Formula; Case; Functional; Remark; Result
monoclinic gallium(III) oxide; Sc-for-Ga substitution (Sc_Ga), charge 0, on the Ga site with 6 O at 1.94 to 2.07 Å; r²SCAN; such values missed their lab check, which had only other elements; "initial-state Ga 2p binding-energy shift from the perfect crystal (mean over 2 atoms 3.1 Å from the defect's centre) -0.01 eV; initial-state Ga 2p binding-energy shift from the perfect crystal (mean over 2 atoms 3.2 Å from the defect's centre) -0.02 eV; initial-state Ga 2p binding-energy shift from the perfect crystal (mean over 3 atoms 3.3 Å from the defect's centre) 0.00 eV; initial-state Ga 2p binding-energy shift from the perfect crystal (one atom 3.4 Å from the defect's centre) -0.02 eV; initial-state Ga 2p binding-energy shift from the perfect crystal (one atom 4.6 Å from the defect's centre) 0.04 eV"
gallium nitride; defect pair of a B-for-Ga substitution and the Ga self-interstitial (B_Ga–Ga_i), charge +1; r²SCAN; such values missed their lab check, which had only other elements; "initial-state Ga 2p binding-energy shift from the perfect crystal (one atom 1.9 Å from the defect's centre) 0.62 eV; initial-state Ga 2p binding-energy shift from the perfect crystal (mean over 2 atoms 2.4 Å from the defect's centre) 0.97 eV; initial-state Ga 2p binding-energy shift from the perfect crystal (one atom 2.5 Å from the defect's centre) 0.87 eV; initial-state Ga 2p binding-energy shift from the perfect crystal (one atom 3.1 Å from the defect's centre) 0.52 eV; initial-state Ga 2p binding-energy shift from the perfect crystal (one atom 3.5 Å from the defect's centre) 0.39 eV"